Simulation summary

The reaction C2H5* → H* + C2H4(g) (β-hydride elimination; the group's β H atom goes to the Ge atom that bore the alkyl) at the two atoms of one dimer (Ge-C2H5 and Ge-H) on otherwise H-terminated Si(001)-(2×1) with a top layer of Ge (surface cell area 2.36 nm²) was studied in r²SCAN+rVV10, where its ΔZPE of reaction (to separated products) equals -0.19 eV.

Within r²SCAN+rVV10, the etch step (*Ge)2SiF2 → the surface without it + SiF2(g) (SiF2 leaving; once the site has reacted with 1 F2; Ge in place of two of the site's Si neighbours) on (2×1)-reconstructed Si(100) carrying one F on every dimer atom (surface unit cell of 1.18 nm²) is found to have a ΔZPE of reaction with the products at infinite separation of -0.11 eV.

Within r²SCAN+rVV10, the etch step (*NH)(*O)SiF2 + HF(g) + H2O(g) → (*O)SiF3···*NH2 + H2O(g) (HF adding across the Si-N back bond, with H2O as the proton's relay; once the site has reacted with 1 HF) on amorphous Si2N2O with 1.7 NH2, 3.4 OH and 3.4 NH per nm² (at the Si that starts bonded to F at 1.58, F at 1.60, O at 1.62 and N at 1.68 Å, 1.18 nm² cell) (remark: its edge-sharing tetrahedra may be unusually reactive; one patch of a glass that a learned potential made; one site of one small amorphous model; other bonds change too; the surface is metastable, as it has a lower form) is found to have a ZPVE term in ΔEr (sep. reactants → sep. products) of 0.16 eV.

The reaction C2H4(g) → C2H4* (addition to dangling bonds; one C atom bonds to each site) at an atom of a step's edge and the lower terrace's nearest (bare Si and bare C) on H-covered 4H-SiC(000-1) with bilayer steps, apart from the reacting sites (surface cell area 2.62 nm²) was studied in r²SCAN+rVV10, where its ZPE contribution to the overall reaction energy, from the separated reactants to the product equals 0.18 eV.

Within r²SCAN+rVV10, the reaction Br* + H* → HBr(g) (recombinative desorption) at the two atoms of one dimer (Ge-Br and Ge-H) on otherwise adsorbate-free Ge(001)-(2×1) (surface cell area 2.56 nm²) is found to have a ΔZPE of reaction (to separated products) of -0.07 eV.

The reaction O-H* + SiMe2(NMe2)2 → O-SiMe2(NMe2)* + HNMe2 (first ligand exchange) on OH-terminated amorphous SiO2 (4.1 OH/nm²) (surface cell area 1.45 nm²) was studied in r²SCAN+rVV10 (remark: one patch of a glass that a learned potential made; other bonds change too), where its change in the reaction energy on including ZPE, for separated reactants going to separated products equals 0.05 eV.

Within r²SCAN+rVV10, the reaction P (second layer) + Si (top layer) → P (top layer) + Si (second layer) (direct exchange between the top two layers; the two bonded atoms swap places directly, with no adatom or vacancy to help) on bare Si(001)-2×1 surface (surface cell area 2.36 nm²) (remark: a bare dimer is flat rather than buckled in some state; a structure isn't fully relaxed) is found to have a zero-point vibrational contribution to the energy of reaction of 0.01 eV.

The etch step *ZrF5 + *O + HF(g) + H2O(g) → *ZrF5-F + *O-H + H2O(g) (HF splitting its H-F bond over ZrF5 and O, with H2O as the proton's relay) on fluorinated monoclinic ZrO2(-111), with 18.0 F per nm² (1.33 nm² cell) was studied in r²SCAN+rVV10 (remark: other bonds change too; the product isn't quite the equation's; the surface is metastable, as it has a lower form), where its zero-point correction to ΔEr, non-interacting reactants to non-interacting products equals 0.12 eV.

Within r²SCAN+rVV10, the etch step *MoCl4 + *Cl → MoCl5(g) (the Mo is an adatom, and takes Cl from the terrace) on Mo(110) with 5.4 Cl per nm² on its terrace (1.12 nm² cell) (remark: the open-shell product is less sure) is found to have a ΔZPE of reaction with the products at infinite separation of -0.04 eV.

The reaction AsH2* + H* → AsH* + H2(g) (elimination from an adsorbed fragment; the group's H leaves with the other site's H) at a threefold atom at the trench's edge and the dimer atom that it bears (Ga-AsH2 and As-H) on β2(2×4) GaAs (001) slab with an otherwise bare surface (surface cell area 2.55 nm²) was studied in r²SCAN+rVV10 (remark: the path's product lies well above the lowest), where its ΔZPE of reaction (to separated products) equals -0.17 eV.

Within r²SCAN+rVV10, the ligand transfer F* + BCl3 → Cl* + BFCl2, which hands Cl to a top Al atom (originally bonded to 3 O and 3 F; already with 1 Cl in place of as many F) on fluorinated α-Al2O3(0001), with 15.3 F per nm² (1.37 nm² cell) (remark: a surface atom is also pulled from its site; the product has a lower form) is found to have a zero-point correction to ΔEr, non-interacting reactants to non-interacting products of 0.01 eV.

The etch step *In + *OH + HF(g) + NH3(g) → *In-F + H2O(g) + NH3(g) (HF turning OH into H2O, with NH3 as the proton's relay, with its F going to In) on amorphous InGaZnO4 surface with 6.9 OH nm⁻² (surface unit cell of 1.16 nm²) was studied in r²SCAN+rVV10 (remark: one patch of a glass that a learned potential made; other bonds change too; the surface is metastable, as it has a lower form), where its zero-point correction to ΔEr, non-interacting reactants to non-interacting products equals 0.00 eV.

The reaction La-O + HF → La-F + H-O of one molecule with one La-O bond in amorphous LaAlO3 (at one 2.5 Å bond picked as typical, with the attacked La bonded to 8 O, and the leaving O to 1 Al and 3 La at angles of 92°, 98° and 104° to the bond) was studied in r²SCAN+rVV10 (remark: a learned potential made the glass; other bonds change too; the molecule falls apart with no barrier), where its ΔE_ZPE for the reaction (starting from the free gas and the empty glass) equals 0.10 eV.

The etch step F2(g) → F (on a further H) + F (on a further N), with the surface's N-H parted, which frees HF (the first reaction of F2 near the Si-N back bond of (*N)SiF3; once the site has reacted with 2 HF) on a-Si3N4 (4.3 F nm⁻², 4.3 NH nm⁻²) (at a site with one Si that starts bonded to F at 1.57, F at 1.58, F at 1.58 and N at 1.67 Å, 1.16 nm² cell) was studied in r²SCAN+rVV10 (remark: its edge-sharing tetrahedra may be unusually reactive; one patch of a glass that a learned potential made; one site of one small amorphous model; the surface is metastable, as it has a lower form), where its ZPE(product) − ZPE(separated reactants) equals 0.06 eV.

The reaction Mg(C5H5)2(g) → MgC5H5* + C5H5* (dissociative adsorption; MgC5H5 goes to the N atom and C5H5 to the Ga atom) at two top atoms that surface each other across a trough (bare Ga and bare N) on clean GaN (10-10) facet (surface cell area 1.32 nm²) was studied in r²SCAN+rVV10, where its ZPE contribution to the overall reaction energy, from the separated reactants to the product equals -0.01 eV.

The reaction Si-C + NH3 → Si-NH2 + H-C of one molecule with one Si-C bond in hydrogenated amorphous silicon carbide (SiC:H) with 42% H (modelled as Si40C44H60) (at one 1.92 Å bond picked for a low transition state, with the attacked Si bonded to 1 H and 3 C, and the leaving C to 4 Si at angles of 82°, 110° and 130° to the bond) was studied in r²SCAN+rVV10 (remark: the glass is a bond-switching model; the molecule falls apart with no barrier), where its ΔE_ZPE for the reaction (starting from the free gas and the empty glass) equals 0.08 eV.

Within r²SCAN+rVV10, the reaction F* + BF2* → BF3 (ligand's removal by a reducing agent's fragment; following BF3 → BF2* + F*; the grafted B is bonded to one Ir of the surface) on bare Ir(111) (1.02 nm² cell) is found to have a ΔZPE of reaction (to separated products) of 0.03 eV.

Within r²SCAN+rVV10, the etch step HCl(g) → Cl (on 1 Hf) + H (on 1 O) (HCl splitting its H-Cl bond, starting over Hf and O) on hydroxylated m-HfO2(-111) with 2.3 terminal and 2.3 bridging OH plus 2.3 H2O per nm² (surface unit cell of 1.31 nm²) is found to have a ZPE(product) − ZPE(separated reactants) of 0.12 eV.

The reaction B-C + H2O → B-OH + H-C of one molecule with one B-C bond in amorphous SiBCN containing 8 atomic percent hydrogen (modeled as Si28B24N54C8H10) (at one 1.42 Å bond picked for a low transition state, with the attacked B bonded to 1 N and 1 C, and the leaving C to 1 B and 2 Si at angles of 117° and 125° to the bond) was studied in r²SCAN+rVV10 (remark: the glass is a bond-switching model; this glass's gap and easiest reactions may be those of defects; the molecule splits at another bond first; the attacked bond doesn't fully break), where its ΔE_ZPE for the reaction (starting from the free gas and the empty glass) equals 0.15 eV.

Within r²SCAN+rVV10, the reaction Hf-N + H2O → Hf-OH + H-N of one molecule with one Hf-N bond in amorphous phase of Hf2Si2O5N2 (at one 2.17 Å bond picked as typical, with the attacked Hf bonded to 3 N and 5 O, and the leaving N to 1 Si and 3 Hf at angles of 90°, 109° and 125° to the bond) (remark: a learned potential made the glass; other bonds change too; the attacked bond doesn't fully break) is found to have a ΔE_ZPE for the reaction (starting from the free gas and the empty glass) of 0.12 eV.